Relaxed structures from a DFT study of N on Si's site at the Si core of the basal 90° Shockley partial in SiC (P63mc)

They can include metastable forms and reference structures, such as a clean host or a free molecule. Learned potentials proposed many of the starting structures, and made any amorphous part.

The defect in the dipole's cell (C448NSi447, charge +2, net moment 1 μB), relaxed in r2SCAN:
896
Lattice="19.5527 -20.1928 -1.5565 17.7566 20.1928 1.5522 0 0 12.3107" pbc="T T T"
Si 8.976 -2.385 -0.184
C 8.891 -5.502 -0.062
C 17.564 -17.967 -0.011
Si 19.364 -17.341 -0.007
C 19.445 -15.45 -0.008
Si 15.934 -14.792 -0.006
Si 21.239 -14.824 -0.01
C 15.964 -12.907 -0.008
C 21.278 -12.921 -0.013
Si 14.201 -12.277 -0.008
Si 19.509 -12.288 -0.011
Si 24.851 -12.312 -0.021
C 14.201 -10.406 -0.012
C 19.519 -10.396 -0.011
C 24.864 -10.398 -0.016
Si 12.428 -9.789 -0.012
Si 17.741 -9.766 -0.01
Si 23.084 -9.756 -0.014
Si 28.432 -9.765 -0.019
C 12.412 -7.917 -0.017
C 17.722 -7.874 -0.01
C 23.079 -7.842 -0.012
C 28.44 -7.83 -0.015
Si 8.883 -7.349 -0.033
Si 14.172 -7.282 -0.011
Si 19.492 -7.241 -0.01
Si 24.86 -7.199 -0.014
Si 30.231 -7.207 -0.016
C 14.133 -5.406 -0.008
C 19.442 -5.35 -0.009
C 24.839 -5.278 -0.013
C 30.252 -5.276 -0.016
Si 10.646 -4.886 -0.017
Si 5.408 -4.81 -0.02
Si 15.878 -4.748 -0.006
Si 21.206 -4.707 -0.012
Si 32.077 -4.695 -0.011
Si 26.626 -4.613 0.003
C 10.655 -3.055 -0.008
C 5.488 -2.924 -0.017
C 15.781 -2.857 0.001
C 21.101 -2.81 -0.014
C 32.151 -2.784 -0.012
C 26.587 -2.651 0.024
Si 13.993 -2.254 0.004
Si 3.788 -2.237 0.012
Si 19.277 -2.2 -0.007
Si 24.691 -2.119 -0.002
Si 30.367 -2.129 -0.024
C 13.794 -0.367 0.028
C 19.082 -0.314 -0.001
C 35.993 -0.305 -0.003
C 4.05 -0.345 0.073
Si 5.931 0.244 0.124
Si 11.996 0.228 0.072
C 27.456 2.167 0.225
N 27.072 0.79 0.85
Si 9.409 0.204 1.203
C 8.072 -3.026 1.363
Si 25.218 0.6 1.404
C 8.969 2.095 1.414
C 20.222 -17.98 1.535
Si 22.036 -17.362 1.538
C 22.113 -15.466 1.53
C 16.797 -15.434 1.531
Si 23.917 -14.852 1.522
Si 18.581 -14.807 1.53
C 13.323 -12.881 1.535
C 18.618 -12.913 1.528
C 23.95 -12.939 1.52
Si 16.854 -12.279 1.529
Si 22.176 -12.296 1.525
C 11.547 -10.408 1.53
C 16.857 -10.399 1.528
C 22.19 -10.393 1.526
C 27.538 -10.408 1.519
Si 9.771 -9.802 1.527
Si 15.083 -9.776 1.528
Si 20.408 -9.761 1.528
Si 25.759 -9.756 1.522
C 9.765 -7.94 1.513
C 15.064 -7.894 1.527
C 20.394 -7.86 1.529
C 25.762 -7.829 1.524
Si 11.53 -7.322 1.528
Si 16.825 -7.256 1.529
Si 22.17 -7.225 1.527
Si 27.546 -7.188 1.525
C 6.256 -5.454 1.517
C 11.511 -5.463 1.531
C 16.777 -5.371 1.532
C 22.128 -5.326 1.526
C 27.55 -5.255 1.529
Si 8.03 -4.874 1.459
Si 13.245 -4.786 1.531
Si 18.531 -4.726 1.53
Si 23.9 -4.673 1.524
Si 29.36 -4.635 1.529
C 2.884 -2.87 1.543
C 13.172 -2.896 1.542
C 18.423 -2.833 1.533
C 23.804 -2.77 1.519
C 29.408 -2.693 1.532
Si 6.372 -2.357 1.528
Si 11.399 -2.31 1.527
Si 16.618 -2.217 1.541
Si 21.96 -2.177 1.524
Si 33.112 -2.182 1.53
Si 27.598 -2.036 1.543
C 21.753 -0.29 1.515
C 33.345 -0.285 1.511
Si 19.925 0.33 1.532
Si 35.158 0.337 1.531
Si 29.872 0.439 1.526
C 19.741 2.22 1.54
Si 5.179 2.796 1.545
Si 10.755 2.756 1.516
Si 16.16 2.821 1.546
Si 21.476 2.872 1.54
C 5.244 4.697 1.536
C 10.689 4.659 1.531
C 16.071 4.712 1.543
C 21.401 4.752 1.546
Si 7.054 5.306 1.508
Si 12.47 5.314 1.54
Si 17.839 5.356 1.544
C 7.075 7.229 1.525
C 12.443 7.226 1.54
C 17.799 7.251 1.544
C 23.12 7.286 1.55
C 28.425 7.321 1.548
Si 10.654 7.851 1.537
Si 16.012 7.87 1.543
Si 21.339 7.892 1.546
C 10.656 9.773 1.54
C 16.006 9.765 1.544
C 21.329 9.767 1.544
C 26.643 9.777 1.541
Si 14.228 10.401 1.543
Si 19.556 10.398 1.544
Si 24.866 10.388 1.543
C 14.249 12.31 1.545
C 19.571 12.288 1.545
C 24.866 12.253 1.537
Si 16.039 12.928 1.546
Si 21.346 12.901 1.543
C 16.091 14.825 1.549
C 21.388 14.782 1.544
Si 17.89 15.449 1.55
C 11.16 -0.421 1.594
C 1.336 -0.317 1.553
C 16.408 -0.332 1.558
C 27.985 -0.039 1.623
Si 3.149 0.303 1.569
Si 14.58 0.284 1.584
C 3.346 2.194 1.553
C 14.39 2.177 1.55
C 30.084 2.299 1.587
C 24.927 2.397 1.561
Si 31.858 2.903 1.559
C 31.912 4.778 1.552
C 26.662 4.862 1.587
Si 23.144 5.413 1.554
Si 28.42 5.464 1.563
Si 26.649 7.921 1.551
C 17.996 17.347 1.556
Si 16.25 17.992 1.554
Si 26.648 3.033 1.671
C 6.743 -0.521 1.76
C 8.277 -0.526 2.473
Si 8.809 -2.356 2.907
Si 8.883 -7.336 3.048
C 8.879 -5.478 3.022
C 26.579 -2.668 3.045
Si 24.7 -2.113 3.03
C 24.497 -0.212 2.967
C 30.761 -0.245 3.002
Si 22.589 0.375 3.032
Si 7.941 2.718 2.972
C 7.952 4.641 3.026
C 17.565 -17.965 3.07
Si 19.362 -17.34 3.072
C 19.445 -15.448 3.07
Si 15.948 -14.779 3.072
Si 21.237 -14.822 3.067
C 15.973 -12.898 3.07
C 21.278 -12.92 3.065
Si 14.208 -12.271 3.073
Si 19.508 -12.287 3.067
Si 24.853 -12.314 3.057
C 14.205 -10.403 3.07
C 19.518 -10.395 3.067
C 24.865 -10.399 3.061
Si 12.431 -9.791 3.068
Si 17.741 -9.766 3.068
Si 23.084 -9.757 3.064
Si 28.431 -9.763 3.059
C 12.418 -7.926 3.062
C 17.721 -7.874 3.068
C 23.078 -7.842 3.065
C 28.439 -7.827 3.064
Si 14.174 -7.282 3.065
Si 19.491 -7.241 3.068
Si 24.859 -7.2 3.063
Si 30.23 -7.205 3.067
C 14.137 -5.407 3.065
C 19.441 -5.35 3.069
C 24.837 -5.281 3.06
C 30.253 -5.273 3.072
Si 5.409 -4.816 3.067
Si 10.62 -4.83 3.051
Si 15.878 -4.746 3.071
Si 21.205 -4.707 3.065
Si 32.082 -4.698 3.07
Si 26.623 -4.617 3.057
C 5.493 -2.938 3.075
C 10.577 -2.936 3.058
C 15.778 -2.853 3.078
C 21.098 -2.811 3.063
C 32.164 -2.797 3.074
Si 3.782 -2.247 3.083
Si 13.985 -2.248 3.086
Si 19.276 -2.2 3.07
Si 30.395 -2.112 3.07
C 13.71 -0.366 3.14
C 3.966 -0.349 3.113
C 19.078 -0.314 3.067
C 35.992 -0.303 3.078
Si 5.764 0.241 3.149
Si 0.5 0.322 3.096
Si 17.265 0.312 3.084
Si 32.54 0.363 3.05
C 6.064 2.131 3.069
C 11.667 2.119 3.087
C 17.081 2.204 3.081
C 22.362 2.253 3.081
C 32.7 2.252 3.083
Si 13.458 2.781 3.09
Si 18.832 2.844 3.078
Si 24.065 2.943 3.11
Si 34.482 2.872 3.082
Si 29.278 3.024 3.117
C 13.38 4.68 3.081
C 18.745 4.73 3.081
C 24.03 4.807 3.104
C 29.297 4.862 3.096
Si 9.758 5.277 3.065
Si 15.159 5.334 3.083
Si 20.499 5.378 3.084
Si 31.069 5.446 3.091
Si 25.771 5.468 3.119
C 9.757 7.207 3.074
C 15.123 7.238 3.082
C 20.464 7.264 3.085
C 25.767 7.323 3.095
Si 7.976 7.86 3.068
Si 13.333 7.859 3.081
Si 18.682 7.88 3.083
Si 23.989 7.915 3.089
Si 29.31 7.927 3.088
C 13.331 9.768 3.082
C 18.672 9.766 3.083
C 23.982 9.776 3.083
Si 11.552 10.416 3.079
Si 16.897 10.399 3.083
Si 22.208 10.396 3.083
C 11.566 12.345 3.082
C 16.917 12.298 3.084
C 22.216 12.274 3.082
Si 13.366 12.948 3.082
Si 18.699 12.919 3.084
Si 23.989 12.873 3.076
C 18.751 14.809 3.087
C 13.407 14.853 3.084
Si 20.538 15.429 3.086
Si 15.22 15.464 3.087
C 15.319 17.366 3.09
Si 18.908 17.979 3.096
Si 11.826 0.22 3.188
C 27.527 2.418 3.192
Si 27.857 0.621 3.49
Si 8.34 0.214 4.295
C 8.058 -3.005 4.497
Si 29.986 0.541 4.489
C 8.796 2.081 4.503
C 20.217 -17.979 4.612
Si 22.031 -17.359 4.614
C 22.111 -15.465 4.606
C 16.797 -15.435 4.611
Si 23.915 -14.85 4.598
Si 18.58 -14.808 4.61
C 13.319 -12.889 4.611
C 18.618 -12.914 4.608
C 23.949 -12.939 4.596
Si 16.855 -12.279 4.61
Si 22.175 -12.296 4.602
C 11.548 -10.408 4.609
C 16.857 -10.398 4.609
C 22.189 -10.394 4.603
C 27.537 -10.41 4.595
Si 9.772 -9.804 4.604
Si 15.084 -9.773 4.609
Si 20.408 -9.761 4.606
Si 25.759 -9.757 4.599
C 9.766 -7.943 4.588
C 15.063 -7.891 4.607
C 20.395 -7.859 4.606
C 25.76 -7.829 4.602
Si 11.529 -7.32 4.593
Si 16.825 -7.255 4.608
Si 22.171 -7.223 4.604
Si 27.542 -7.185 4.603
C 6.257 -5.46 4.599
C 11.51 -5.458 4.584
C 16.777 -5.37 4.609
C 22.132 -5.32 4.604
C 27.533 -5.242 4.608
Si 8.021 -4.865 4.558
Si 13.251 -4.797 4.605
Si 18.531 -4.725 4.608
Si 23.907 -4.667 4.597
Si 29.336 -4.612 4.604
C 2.885 -2.863 4.623
C 13.187 -2.918 4.614
C 18.424 -2.831 4.61
C 23.824 -2.752 4.586
C 29.333 -2.627 4.602
Si 11.419 -2.364 4.628
Si 6.376 -2.298 4.611
Si 16.62 -2.217 4.616
Si 21.963 -2.172 4.596
Si 33.123 -2.181 4.606
Si 27.389 -2.072 4.645
C 1.346 -0.316 4.646
C 16.424 -0.331 4.623
C 21.74 -0.287 4.572
C 33.345 -0.285 4.599
Si 14.606 0.287 4.641
Si 19.915 0.331 4.598
Si 35.152 0.338 4.615
Si 25.118 0.408 4.596
C 3.359 2.189 4.637
C 14.406 2.18 4.623
C 19.729 2.221 4.616
C 24.957 2.3 4.638
C 30.136 2.387 4.631
Si 10.686 2.683 4.6
Si 5.199 2.782 4.63
Si 16.168 2.824 4.621
Si 21.462 2.871 4.619
Si 31.894 2.94 4.624
C 10.655 4.619 4.61
C 5.251 4.687 4.616
C 16.076 4.713 4.62
C 21.395 4.753 4.623
C 31.934 4.807 4.626
Si 7.061 5.292 4.588
Si 12.453 5.294 4.617
Si 17.842 5.357 4.621
Si 23.134 5.427 4.631
Si 28.42 5.467 4.641
C 7.077 7.221 4.603
C 12.435 7.215 4.618
C 17.801 7.252 4.622
C 23.114 7.297 4.628
C 28.423 7.325 4.63
Si 10.651 7.852 4.613
Si 16.014 7.87 4.621
Si 21.336 7.896 4.624
Si 26.648 7.929 4.632
C 10.656 9.773 4.616
C 16.007 9.766 4.621
C 21.326 9.77 4.622
C 26.642 9.782 4.62
Si 14.229 10.402 4.619
Si 19.555 10.399 4.622
Si 24.866 10.393 4.621
C 14.25 12.312 4.62
C 19.569 12.289 4.623
C 24.866 12.259 4.614
Si 16.04 12.929 4.623
Si 21.345 12.901 4.622
C 16.092 14.825 4.625
C 21.386 14.781 4.623
Si 17.891 15.45 4.627
C 17.998 17.35 4.634
Si 16.25 17.992 4.631
C 6.593 -0.402 4.69
Si 3.174 0.298 4.671
Si 26.652 3.016 4.693
C 26.654 4.861 4.66
C 11.031 -0.534 4.838
C 26.88 -0.228 4.778
C 9.487 -0.554 5.513
Si 8.976 -2.385 5.971
C 19.444 -15.451 6.15
Si 15.934 -14.793 6.148
Si 21.238 -14.824 6.147
C 15.964 -12.908 6.147
C 21.278 -12.922 6.143
Si 14.203 -12.275 6.149
Si 19.508 -12.288 6.146
Si 24.85 -12.312 6.134
C 14.202 -10.405 6.148
C 19.518 -10.396 6.145
C 24.863 -10.399 6.138
Si 12.428 -9.789 6.147
Si 17.741 -9.766 6.147
Si 23.082 -9.758 6.142
Si 28.432 -9.767 6.134
C 12.412 -7.917 6.14
C 17.722 -7.873 6.147
C 23.076 -7.845 6.143
C 28.441 -7.835 6.137
Si 8.883 -7.35 6.124
Si 14.172 -7.282 6.146
Si 19.491 -7.241 6.146
Si 24.856 -7.203 6.141
Si 30.233 -7.215 6.132
C 8.891 -5.503 6.095
C 14.134 -5.406 6.148
C 19.442 -5.349 6.146
C 24.83 -5.286 6.143
C 30.259 -5.293 6.126
Si 10.646 -4.886 6.138
Si 5.408 -4.81 6.136
Si 15.879 -4.748 6.149
Si 21.206 -4.705 6.143
Si 32.081 -4.699 6.139
C 10.656 -3.055 6.148
C 5.488 -2.924 6.139
C 21.101 -2.806 6.14
C 32.161 -2.791 6.135
Si 19.277 -2.197 6.148
Si 30.383 -2.124 6.12
C 24.27 -0.254 6.112
C 30.67 -0.227 6.07
Si 22.508 0.358 6.136
Si 32.506 0.372 6.12
C 11.694 2.12 6.143
Si 7.953 2.722 6.091
C 7.956 4.644 6.126
Si 9.759 5.28 6.144
Si 7.976 7.86 6.144
C 17.558 -17.967 6.152
Si 19.361 -17.342 6.153
Si 26.617 -4.635 6.166
C 15.783 -2.856 6.156
C 26.566 -2.695 6.207
Si 13.995 -2.254 6.159
Si 3.787 -2.237 6.168
Si 24.652 -2.122 6.159
C 13.796 -0.366 6.184
C 4.048 -0.345 6.229
C 19.083 -0.311 6.151
C 35.981 -0.303 6.159
Si 11.998 0.229 6.228
Si 0.486 0.323 6.173
Si 17.257 0.312 6.166
C 6.095 2.141 6.185
C 17.078 2.203 6.163
C 22.348 2.249 6.154
C 32.694 2.254 6.16
C 27.505 2.379 6.222
Si 13.471 2.793 6.154
Si 18.83 2.842 6.161
Si 34.48 2.871 6.162
Si 24.052 2.95 6.155
Si 29.264 2.964 6.175
C 13.385 4.687 6.156
C 18.745 4.729 6.162
C 24.025 4.813 6.163
C 29.288 4.825 6.175
Si 15.162 5.337 6.158
Si 20.5 5.376 6.164
Si 31.061 5.432 6.164
Si 25.768 5.472 6.185
C 9.758 7.21 6.151
C 15.125 7.24 6.159
C 20.465 7.263 6.164
C 25.765 7.326 6.174
Si 13.334 7.857 6.155
Si 18.682 7.88 6.162
Si 23.988 7.915 6.168
Si 29.31 7.928 6.166
C 13.333 9.765 6.156
C 18.672 9.766 6.162
C 23.981 9.776 6.161
Si 11.554 10.412 6.154
Si 16.897 10.399 6.161
Si 22.208 10.396 6.161
C 11.571 12.335 6.155
C 16.917 12.299 6.162
C 22.216 12.273 6.16
Si 13.368 12.945 6.16
Si 18.698 12.92 6.163
Si 23.99 12.87 6.156
C 13.413 14.848 6.161
C 18.75 14.811 6.165
Si 20.538 15.432 6.165
Si 15.223 15.463 6.164
C 15.326 17.364 6.167
Si 18.908 17.98 6.177
Si 5.931 0.244 6.28
Si 27.185 0.564 6.442
Si 9.409 0.204 7.358
C 8.072 -3.026 7.519
Si 8.03 -4.875 7.614
Si 29.943 0.403 7.637
Si 25.081 0.553 7.586
C 8.969 2.095 7.569
C 20.219 -17.981 7.693
Si 22.035 -17.363 7.694
C 22.112 -15.467 7.686
C 16.788 -15.438 7.689
Si 23.916 -14.852 7.678
Si 18.576 -14.809 7.687
C 13.317 -12.896 7.687
C 18.615 -12.915 7.685
C 23.95 -12.94 7.676
Si 16.85 -12.284 7.686
Si 22.175 -12.297 7.681
C 11.547 -10.415 7.688
C 16.857 -10.402 7.686
C 22.189 -10.395 7.681
C 27.538 -10.41 7.674
Si 9.772 -9.805 7.684
Si 15.083 -9.778 7.687
Si 20.408 -9.762 7.684
Si 25.759 -9.759 7.677
C 9.766 -7.943 7.67
C 15.064 -7.896 7.684
C 20.393 -7.862 7.684
C 25.761 -7.834 7.679
Si 11.53 -7.323 7.684
Si 16.826 -7.256 7.686
Si 22.168 -7.227 7.682
Si 27.548 -7.201 7.679
C 6.256 -5.455 7.673
C 11.511 -5.464 7.686
C 16.778 -5.371 7.687
C 22.123 -5.328 7.683
C 27.558 -5.278 7.683
Si 13.245 -4.786 7.686
Si 18.532 -4.725 7.686
Si 23.895 -4.679 7.682
Si 29.384 -4.677 7.679
C 2.882 -2.869 7.699
C 13.173 -2.896 7.698
C 18.425 -2.831 7.689
C 23.789 -2.778 7.684
C 29.455 -2.773 7.676
Si 6.372 -2.357 7.683
Si 11.4 -2.31 7.683
Si 16.619 -2.217 7.697
Si 21.95 -2.175 7.686
Si 33.105 -2.185 7.683
Si 27.661 -2.136 7.699
C 11.161 -0.421 7.749
C 1.333 -0.317 7.71
C 16.413 -0.331 7.716
C 21.723 -0.29 7.693
C 28.218 -0.27 7.692
C 33.306 -0.284 7.681
Si 3.147 0.303 7.725
Si 14.582 0.285 7.74
Si 19.913 0.33 7.699
Si 35.14 0.338 7.695
C 3.345 2.194 7.709
C 14.39 2.177 7.707
C 19.734 2.221 7.7
C 30.079 2.282 7.704
C 24.906 2.398 7.701
Si 5.179 2.796 7.701
Si 10.755 2.756 7.671
Si 16.161 2.821 7.703
Si 21.471 2.869 7.7
Si 31.854 2.9 7.696
Si 26.635 3.04 7.725
C 5.244 4.697 7.691
C 10.689 4.659 7.686
C 16.072 4.711 7.699
C 21.4 4.751 7.705
C 31.912 4.776 7.702
C 26.657 4.869 7.728
Si 7.054 5.306 7.663
Si 12.471 5.314 7.695
Si 17.84 5.355 7.7
Si 23.144 5.412 7.712
Si 28.422 5.464 7.709
C 7.075 7.229 7.68
C 12.444 7.226 7.695
C 17.8 7.25 7.7
C 23.12 7.286 7.708
C 28.425 7.321 7.705
Si 10.654 7.851 7.691
Si 16.013 7.869 7.699
Si 21.34 7.892 7.704
Si 26.649 7.918 7.714
C 10.657 9.772 7.693
C 16.006 9.765 7.699
C 21.328 9.767 7.7
C 26.643 9.775 7.701
Si 14.228 10.4 7.698
Si 19.556 10.398 7.7
Si 24.866 10.387 7.699
C 14.249 12.309 7.699
C 19.571 12.289 7.701
C 24.866 12.252 7.693
Si 16.039 12.928 7.701
Si 21.346 12.901 7.699
C 16.091 14.825 7.704
C 21.387 14.783 7.7
Si 17.889 15.45 7.705
C 17.994 17.348 7.712
Si 16.247 17.992 7.709
C 6.744 -0.522 7.915
C 8.278 -0.526 8.627
Si 8.809 -2.356 9.062
Si 7.942 2.718 9.127
C 17.555 -17.967 9.226
Si 19.358 -17.341 9.228
C 19.441 -15.451 9.225
Si 15.932 -14.792 9.229
Si 21.236 -14.823 9.223
C 15.963 -12.909 9.226
C 21.276 -12.921 9.22
Si 14.199 -12.284 9.229
Si 19.507 -12.288 9.223
Si 24.853 -12.315 9.212
C 14.202 -10.413 9.226
C 19.518 -10.397 9.223
C 24.865 -10.4 9.216
Si 12.431 -9.795 9.224
Si 17.741 -9.767 9.224
Si 23.083 -9.759 9.219
Si 28.432 -9.767 9.216
C 12.419 -7.928 9.218
C 17.721 -7.875 9.224
C 23.077 -7.846 9.22
C 28.441 -7.835 9.221
Si 8.883 -7.337 9.203
Si 14.174 -7.283 9.221
Si 19.491 -7.242 9.223
Si 24.857 -7.206 9.218
Si 30.233 -7.217 9.225
C 8.879 -5.479 9.177
C 14.137 -5.407 9.221
C 19.441 -5.351 9.225
C 24.834 -5.291 9.217
C 30.261 -5.298 9.232
Si 5.409 -4.816 9.222
Si 10.619 -4.83 9.206
Si 15.878 -4.746 9.226
Si 21.204 -4.708 9.223
Si 32.083 -4.705 9.226
Si 26.624 -4.64 9.208
C 5.493 -2.939 9.23
C 10.577 -2.936 9.213
C 15.778 -2.853 9.233
C 21.096 -2.812 9.226
C 32.165 -2.797 9.231
C 26.589 -2.708 9.188
Si 3.782 -2.247 9.238
Si 13.985 -2.248 9.241
Si 19.275 -2.2 9.231
Si 30.388 -2.152 9.227
Si 24.701 -2.126 9.19
C 19.079 -0.314 9.237
C 30.676 -0.25 9.219
C 35.983 -0.303 9.236
C 24.448 -0.234 9.186
Si 17.265 0.311 9.246
Si 22.581 0.363 9.217
Si 32.519 0.371 9.234
Si 27.558 0.562 9.158
C 6.065 2.131 9.224
C 11.667 2.119 9.242
C 17.082 2.204 9.24
C 22.366 2.246 9.24
C 32.671 2.251 9.245
Si 13.458 2.781 9.246
Si 18.833 2.843 9.238
Si 34.469 2.871 9.241
Si 29.257 2.975 9.228
C 7.953 4.641 9.181
C 13.38 4.68 9.236
C 18.746 4.729 9.239
C 29.286 4.821 9.245
Si 9.759 5.277 9.22
Si 15.159 5.334 9.238
Si 20.501 5.376 9.242
Si 31.057 5.427 9.24
C 9.757 7.207 9.229
C 15.123 7.238 9.238
C 20.464 7.263 9.241
Si 7.977 7.859 9.223
Si 13.333 7.858 9.237
Si 18.682 7.88 9.239
Si 23.994 7.904 9.248
Si 29.307 7.917 9.245
C 13.332 9.766 9.237
C 18.672 9.766 9.239
C 23.985 9.768 9.239
Si 11.553 10.413 9.233
Si 16.897 10.399 9.238
Si 22.211 10.392 9.239
C 11.567 12.34 9.235
C 16.916 12.298 9.24
C 22.217 12.271 9.237
Si 13.365 12.946 9.237
Si 18.698 12.919 9.24
Si 23.99 12.871 9.231
C 18.75 14.809 9.243
C 13.407 14.851 9.239
Si 20.537 15.429 9.242
Si 15.219 15.464 9.242
C 15.315 17.368 9.246
C 13.71 -0.366 9.296
C 3.967 -0.349 9.267
Si 5.764 0.241 9.303
Si 11.827 0.22 9.344
Si 0.496 0.321 9.252
C 27.498 2.372 9.253
Si 24.07 2.937 9.257
C 24.033 4.8 9.264
Si 25.783 5.43 9.281
C 25.774 7.297 9.261
Si 18.906 17.979 9.252
Si 8.341 0.214 10.45
C 27.079 -0.244 10.619
C 9.766 -7.945 10.742
Si 11.529 -7.321 10.747
C 11.51 -5.458 10.739
Si 8.021 -4.866 10.713
C 8.058 -3.005 10.652
Si 29.995 0.508 10.743
C 8.796 2.081 10.659
Si 7.062 5.292 10.743
C 20.219 -17.979 10.765
Si 22.032 -17.359 10.768
C 22.112 -15.465 10.76
C 16.79 -15.439 10.766
Si 23.916 -14.85 10.753
Si 18.577 -14.81 10.764
C 13.308 -12.91 10.768
C 18.615 -12.915 10.763
C 23.949 -12.939 10.752
Si 16.851 -12.283 10.764
Si 22.175 -12.296 10.758
C 11.547 -10.415 10.761
C 16.856 -10.401 10.763
C 22.19 -10.394 10.759
C 27.538 -10.411 10.752
Si 9.772 -9.805 10.757
Si 15.083 -9.776 10.762
Si 20.409 -9.761 10.761
Si 25.759 -9.758 10.755
C 15.063 -7.893 10.761
C 20.395 -7.859 10.762
C 25.76 -7.831 10.758
Si 16.825 -7.256 10.763
Si 22.172 -7.223 10.759
Si 27.543 -7.188 10.759
C 6.257 -5.461 10.754
C 16.776 -5.372 10.765
C 22.133 -5.322 10.76
C 27.537 -5.249 10.763
Si 13.251 -4.797 10.76
Si 18.53 -4.727 10.764
Si 23.909 -4.668 10.756
Si 29.341 -4.627 10.758
C 2.886 -2.864 10.778
C 13.187 -2.918 10.769
C 18.422 -2.834 10.768
C 23.832 -2.757 10.752
C 29.349 -2.66 10.755
Si 11.418 -2.364 10.783
Si 6.376 -2.298 10.766
Si 16.619 -2.218 10.773
Si 21.97 -2.177 10.758
Si 33.115 -2.184 10.766
Si 27.447 -2.067 10.752
C 6.593 -0.402 10.845
C 1.349 -0.317 10.799
C 16.421 -0.332 10.781
C 21.759 -0.293 10.758
C 33.327 -0.285 10.768
Si 3.176 0.298 10.824
Si 14.605 0.286 10.797
Si 19.926 0.329 10.77
Si 35.147 0.336 10.775
Si 25.261 0.408 10.756
C 3.36 2.188 10.792
C 14.405 2.18 10.78
C 19.738 2.219 10.777
C 24.963 2.278 10.786
C 30.046 2.328 10.794
Si 10.686 2.683 10.755
Si 5.199 2.781 10.784
Si 16.168 2.824 10.778
Si 21.473 2.867 10.777
Si 31.854 2.917 10.785
C 10.655 4.618 10.766
C 5.251 4.687 10.771
C 16.076 4.713 10.776
C 21.399 4.75 10.781
C 26.677 4.769 10.833
C 31.905 4.782 10.783
Si 12.453 5.294 10.772
Si 17.841 5.357 10.777
Si 23.138 5.422 10.788
Si 28.419 5.426 10.798
C 7.078 7.221 10.758
C 12.436 7.215 10.773
C 17.801 7.252 10.778
C 23.115 7.291 10.785
C 28.423 7.295 10.785
Si 10.652 7.851 10.769
Si 16.013 7.87 10.776
Si 21.337 7.894 10.78
Si 26.652 7.915 10.789
C 10.657 9.772 10.772
C 16.006 9.766 10.776
C 21.328 9.768 10.778
C 26.645 9.771 10.776
Si 14.229 10.402 10.775
Si 19.556 10.398 10.778
Si 24.869 10.387 10.776
C 14.248 12.312 10.777
C 19.57 12.288 10.778
C 24.868 12.255 10.77
Si 16.039 12.929 10.778
Si 21.346 12.9 10.777
C 16.09 14.827 10.781
C 21.387 14.78 10.778
Si 17.889 15.451 10.783
C 17.994 17.35 10.79
Si 16.245 17.992 10.787
Si 26.671 2.888 10.867
C 11.03 -0.534 10.992
C 9.486 -0.554 11.669
Si 7.953 2.722 12.247
C 24.429 -0.237 12.28
C 30.625 -0.233 12.278
Si 0.492 0.322 12.325
Si 17.256 0.311 12.322
Si 22.583 0.363 12.29
Si 32.507 0.372 12.3
C 6.096 2.14 12.34
C 11.693 2.12 12.298
C 17.079 2.203 12.319
C 22.374 2.248 12.312
C 32.671 2.252 12.317
Si 13.47 2.793 12.309
Si 18.833 2.842 12.315
Si 24.077 2.946 12.31
Si 34.471 2.869 12.317
C 7.956 4.644 12.281
C 13.384 4.687 12.311
C 18.745 4.729 12.316
C 24.034 4.805 12.319
C 29.256 4.769 12.341
Si 9.759 5.28 12.3
Si 15.161 5.338 12.313
Si 20.5 5.376 12.318
Si 25.783 5.44 12.342
Si 31.041 5.404 12.329
C 9.758 7.21 12.307
C 15.124 7.24 12.314
C 20.464 7.263 12.319
C 25.772 7.303 12.325
Si 7.976 7.859 12.3
Si 13.333 7.857 12.311
Si 18.682 7.88 12.317
Si 23.993 7.907 12.321
Si 29.305 7.919 12.319
C 13.332 9.766 12.312
C 18.672 9.766 12.316
C 23.985 9.77 12.315
Si 11.554 10.412 12.313
Si 16.897 10.399 12.316
Si 22.21 10.393 12.316
C 11.571 12.335 12.318
C 16.916 12.299 12.317
C 22.217 12.271 12.315
Si 13.367 12.945 12.317
Si 18.699 12.919 12.317
Si 23.991 12.868 12.31
C 18.75 14.81 12.32
C 13.411 14.851 12.321
Si 20.538 15.431 12.32
Si 15.221 15.463 12.321
C 15.321 17.366 12.326
Si 18.909 17.979 12.332
Si 29.219 2.89 12.389
